Simulation summary

1. an O vacancy with added 2 H near the interface of SiO2 on Si(001) (model 3), 5.6 Å into the amorphous SiO2 from interface 1: hybrid DFT (HSE06) (remark: one site in one model; includes a wider rearrangement of the stack; not checked against measurements) binding energy (positive if bound) relative to 2 separate atoms of interstitial H 5.4 Å into the amorphous SiO2 (Fermi level at the VBM of Si) 2.29 eV, binding energy (positive if bound) relative to 2 separate atoms of interstitial H 5.4 Å into the amorphous SiO2 (Fermi level at mid-gap of Si) 3.41 eV, binding energy (positive if bound) relative to 2 separate atoms of interstitial H 5.4 Å into the amorphous SiO2 (Fermi level at the CBM of Si) 4.52 eV